Calculated properties

| compound | space group | system | functional | remark | electron affinity χ [eV] |
|---|---|---|---|---|---|
| alpha-AgO3V(001) | No. 15 | 10.6 Å film | r2SCAN | - | 4.85 |
| Sb2Se3 | - | 2D form | r2SCAN | - | 3.84 |
| O4SiSr2(100) | No. 11 | 10.4 Å film | HISS | - | 1.70 |
| CdGe2O6Sn(001) | No. 15 | 10.5 Å film | LDA | - | 4.42 |
| GeHgK2Se4(100) | No. 121 | 15.9 Å film | BLYP | - | 3.27 |
| ClHK2O(010) | No. 11 | 8.3 Å film | PBEsol | - | 1.20 |
| In5NP2Sb2 | R3m | (11-20) surface, 8.4 Å film | PBEsol | - | 4.40 |
| Ag2SrTe2(11-20) | No. 164 | 13.9 Å film | r2SCAN | - | 2.97 |
| Bi3SbSc4(110) | No. 13 | 10.6 Å film | HISS | doubtful | 4.05 |
| ordered MgS0.2Se0.8(010) | No. 71 | 8.1 Å film | HLE17 | - | 3.90 |
| ordered Cd0.5Zn0.5Te(110) | No. 26 | 7.7 Å film | r2SCAN | - | 3.54 |
| BiCa2F(100) | No. 14 | 8.8 Å film | r²SCAN+D3(BJ)-ATM | - | 1.92 |
| BiSb3Se6(010) | No. 11 | 8.0 Å film | r2SCAN | - | 4.19 |
| Rb2KCoH6 | Fm-3m | (110) surface, 11.7 Å film | PBEsol | - | 1.50 |
| Cd2HgS2Se(010) | No. 44 | 4.2 Å film | HSE06 | - | 3.65 |
| Cs2MnO4Rb(100) | No. 44 | 12.5 Å film | PBEsol | - | 1.80 |